TcPdO4 (P21/c) was studied in r²SCAN, where its mean distance from the Tc site to its 6 nearest neighbours equals 1.936 Å.